* Ge1 Na2 O3 (Cmc2_1, orthorhombic): r²SCAN total magnetic moment per atom 0.00 μ_B/atom
* K1 Pb1 Y1 (Pnma, orthorhombic): r²SCAN total magnetic moment per atom 0.00 μ_B/atom